- MgZr2Pt4Zn (R-3m): PET-OMat-S (machine-learned potential) (remark: without LO-TO splitting) highest zone-center phonon frequency 274 cm-1
- ZrSiC2 (Pmc2_1, orthorhombic): PET-MAD-S 1.6 (machine-learned potential) (remark: without LO-TO splitting) highest zone-center phonon frequency 834 cm-1
- Co4In3Ni3 (P3m1, trigonal): PET-OMat-S (machine-learned potential) (remark: without LO-TO splitting) highest zone-center phonon frequency 273 cm-1
- Na2H11PO8 (Pmn2_1, orthorhombic), uniaxial strain ε = +3% along [100]: r2SCAN+D3(BJ) (remark: without LO-TO splitting) highest zone-center phonon frequency 3589 cm-1